According to HSE06+D3, monoclinic In2GaTeSe2 (Cm) (-3% uniaxial deformation along [100]) has a theoretical minimum direct band gap of 1.338 eV.
According to r²SCAN+D3(BJ), Ga7AlS8 (P3m1) (+1% biaxial strain in the (0001) plane) has a theoretical minimum direct band gap of 1.982 eV.
According to TASK, trigonal InGa3Al4N8 (indium gallium aluminum nitride) (P3m1) (under an applied pressure of 3 GPa) has a theoretical minimum direct band gap of 2.434 eV.
According to HSE06+D3(BJ), triclinic C4H6N4O3Te2 (P-1) has a theoretical minimum direct band gap of 3.475 eV.
At the revPBE0 level, C28H24N2O4S4 (P-1) (at 2 GPa) shows a theoretical minimum direct band gap of 2.476 eV.
At the DD-r²SCANH level, Sn2HgC3N6 (C2/m) shows a theoretical minimum direct band gap of 2.867 eV.
At the DD-r²SCANH level, monoclinic calcium thiosilicate (P21/m) shows a theoretical minimum direct band gap of 4.514 eV.
At the DFT-PBEsol level, Ca2MgS3 (P-3m1) shows a theoretical minimum direct band gap of 3.213 eV.
At the r²SCANh level, rhombohedral Pb4CdS2Se3 (R3m) (under an applied pressure of 2 GPa) (remark: doubtful) shows a theoretical minimum direct band gap of 0.995 eV.
According to HSE06+D3, trigonal Zr3PtS6Se2 (P3m1) ((0001) in-plane biaxial strain of -4.5%, no out-of-plane cell relaxation) has a theoretical minimum direct band gap of 1.708 eV, an elastic strain energy of 55.13 meV atom⁻¹ and a mean in-plane stress σ_∥ (positive = tensile) of -9.152 GPa.
According to rMS-RPBEl, monoclinic Pb2CdZnSe4 (lead cadmium zinc selenide) (Pm) has a theoretical minimum direct band gap of 1.916 eV.
At the CAM-B3LYP level, Ga8P4As3Sb (P3m1) shows a theoretical minimum direct band gap of 3.172 eV.
At the DFT-r2SCAN level, rhombohedral Y3Sc3Al2N8 (yttrium scandium aluminum nitride) (R3m) (-0.75% uniaxial deformation along [1-100]) shows a theoretical minimum direct band gap of 1.210 eV.
At the DFT-HSE06 level, rhombohedral Cs2InBiI6 (cesium indium bismuth iodide) (R3) ([1-100], [0001] shear strain component = +0.75%) shows a theoretical minimum direct band gap of 0.786 eV and a hole effective mass (harmonic mean over directions) of 0.075 m_0.
At the DFT-PBEsol level, monoclinic HgAlInS2Te2 (C2) shows a theoretical minimum direct band gap of 0.714 eV.
At the r²SCAN0 level, tetragonal Cs2TlCl5 (cesium thallium chloride) (I4mm) (-1.5% uniaxial deformation along [110]) shows a theoretical minimum direct band gap of 4.609 eV, an elastic strain energy of 0.346 meV atom⁻¹ and a uniaxial stress (tension positive) of -0.157 GPa.
At the TPSS level, cubic Rb2CsYF6 (rubidium cesium yttrium fluoride) (Fm-3m) shows a theoretical minimum direct band gap of 6.045 eV.
At the DFT-HSE06 level, orthorhombic In3AlSbP2As (Ima2) shows a theoretical minimum direct band gap of 0.748 eV.
According to DFT-HSE06, triclinic Sr10N4SeS3 (P1) has a theoretical minimum direct band gap of 1.729 eV, an isotropic shear modulus μ (Hill approximation) of 25.50 GPa, an E_VRH of 65.48 GPa, a ν (Hill average) of 0.284, a longitudinal sound velocity v_l (polycrystalline) of 4.584 km/s and a S-wave velocity of the polycrystalline material of 2.518 km/s.
At the DD-RSH-CAM level, monoclinic Ga2Al2NP3 (Cm) ((100) in-plane biaxial strain of +2%) shows a theoretical minimum direct band gap of 1.241 eV.
According to GW (G₀W₀@PBEsol), orthorhombic zinc germanium phosphide (Aem2) has a theoretical minimum direct band gap of 0.917 eV. As measured, ZnGeP2 (phase not stated) has a smallest direct gap of 2.46 eV (120 K, thermoreflectance).
At the DFT-HSE06 level, tetragonal cadmium diarsenide (I4122) ((100) in-plane biaxial strain of +1.6%, no out-of-plane cell relaxation) shows a theoretical minimum direct band gap of 1.449 eV, an elastic strain energy of 3.635 meV atom⁻¹ and a mean in-plane stress σ_∥ (positive = tensile) of 1.523 GPa.
At the r²SCAN+D3(BJ)-ATM level, triclinic C4H12F4O2Se2Sn2 (P-1) (under an applied pressure of 8 GPa) shows a theoretical minimum direct band gap of 3.786 eV.
At the WC level, Hf2Pt2S3Se5 (P3m1) shows a theoretical minimum direct band gap of 0.892 eV.